{"formula": "Ga4P2AsSb", "sg": "I-4", "xc": "rSCAN", "formation energy per atom [eV per atom]": -0.41}
{"formula": "NpAlGa", "sg": "P6/mmm", "case": "1 + 1 superlattice", "xc": "DFT (LDA)", "magnetization M [μB/atom]": 1.08}
{"formula": "BiGaInAs", "sg": "Pmm2, no. 25", "case": "3 + 3 superlattice", "xc": "DFT-r2SCAN", "calculated electronic band gap [eV]": 0.00}
{"formula": "Pt2Pd2V", "sg": "P4/m, no. 83", "case": "1 + 1 superlattice", "xc": "DFT-r2SCAN", "formation energy per atom [eV per atom]": -0.32}